Simulation summary

Crystal; Symmetry; Functional; Daylight transmittance of a 10 nm film [%]
AgPoBr4; Cccm; r²SCAN+rVV10; 70
K2MgBr6; C2/m; r²SCAN+rVV10; 83
Ca2Au2Bi; P4/mbm; r²SCAN+rVV10; 38
Y2C2Se; C2/c; r²SCAN; 57
NiAs-type PtSn; -; r²SCAN; 29
KNiAs; C2/m; r²SCAN+rVV10; 64
Ca2CuRhN2; Pmmm; r²SCAN; 52
YGeSe; I4/mmm; r²SCAN; 49
BaPdAs; P-6m2; r²SCAN+rVV10; 40
PtSeCl; P4_2/mmc; r²SCAN; 55
P2H4I3; C2/c; r²SCAN+rVV10; 77
Ba2Ir3; Cmce; r²SCAN; 24
LaSb2P; Pm; r²SCAN+rVV10; 24
Sr2Au3Sn; Pmm2; r²SCAN; 47
RbZr2Se6; Immm; r²SCAN+rVV10; 55
EuInN; P4/nmm; r²SCAN; 51
Sr3Pd4Sn4; Immm; r²SCAN; 44
Sr2NiBiN; P4/mmm; r²SCAN; 46
YSbOSe2; P4/nmm; r²SCAN+rVV10; 46
Mg4RhIrSi2; P-6m2; r²SCAN; 28
MgPd2Zn2; P4/mbm; r²SCAN; 33
CaCo2N2; I4/mcm; r²SCAN; 38
Mg2BiN; R-3m; r²SCAN; 59
Y2CSb; R-3m; r²SCAN; 34
Sc4GaGeN2; P-6m2; r²SCAN; 32
CaPtP; P-6m2; r²SCAN; 45
Ca2SbSe; C2/m; r²SCAN+rVV10; 74
SrPdGa; P-6m2; r²SCAN; 46
SrHg2; P6/mmm; r²SCAN; 48
Y4SnGeN2; P-6m2; r²SCAN; 30
Mg2InN; Cmcm; r²SCAN; 24
ZrSnS2; R-3m; r²SCAN; 50